Computed values

According to DFT (r2SCAN), rhombohedral ordered Ge$_{0.8}$Sn$_{0.2}$S$_{0.2}$Te$_{0.8}$ [R-3m] has a unit-cell parameter a of 4.197 Å, a length of lattice vector c of 51.37 Å, a crystal density of 6.049 g/cc, a mean nearest-neighbour distance of 2.937 Å, a shortest Te–neighbor distance in the first coordination shell of 2.976 Å and a distance from Te to its farthest first-shell neighbor of 3.132 Å.
At the DFT (PBEsol) level, orthorhombic C2 N1 Ti3 [Immm] shows a mean atomic volume of 9.7 A^3/atom.
At the SevenNet-0 (machine-learned potential) level, tetragonal Au4 Ca5 Tl1 [P4/mmm] shows an E$_f$ of -0.75 eV/atom.
At the DFT (r2SCAN) level, Ag3Te6BrCl2 [P1] (at 1.5 GPa) (remark: doubtful: the average over energy may be far from the value at the Fermi level itself, and can even change the other way) shows a density of electronic states g(E) within roughly 0.4 eV on either side of the Fermi level of 0.230 states/eV per atom.
At the GW (G₀W₀@r2SCAN) level, Cu4SiGeS6 [P1] shows a calculated lowest direct bandgap of 1.162 eV.
At the r2SCAN-L level, rhombohedral Al1 O3 Ti1 [R-3] shows a calculated E$_g$ of 0.00 eV.
According to DFT (r2SCAN), monoclinic Cu2 Ge1 Hg1 Se1 Te3 [Cm] (at the lattice parameters of Cu$_2$HgGeSTe$_3$) has a density of electronic states g(E) within roughly 0.2 eV on either side of the Fermi level of 0.041 states/eV per atom.
According to DFT (PBEsol), orthorhombic Hf1 Mo1 N3 W1 [Imm2] has a mean atomic volume of 11.0 A^3/atom.